Computed values

## LaCdAsO (space group P4/nmm)
r²SCAN results
cell volume per atom: 20.8 Å3/atom

## Ta2CrMn (space group Fm-3m)
r²SCAN results
cell volume per atom: 14.4 Å3/atom